- antipolar orthorhombic (Pbca) Hf0.5Zr0.5O2 with Al on 3.12% of the cation sites, Sc on 3.12% of the cation sites and compensating vacancies on 1.56% of the O sites, stress-free, one quasi-random Hf15Zr15AlScO63 cell: r2SCAN+rVV10 effective coordination number of aluminum 4.9, average length of bonds to Al 1.902 Å, effective coordination number of hafnium 6.8, average length of bonds to Hf 2.133 Å, effective coordination number of zirconium 6.6, average length of bonds to Zr 2.139 Å